| Compound | Space group | Case | Functional | Remark | E(pair) − E(isolated defects) [eV] |
|---|---|---|---|---|---|
| Al25Te2P27 | R3m | far pair | PBEsol | doubtful | -0.017 |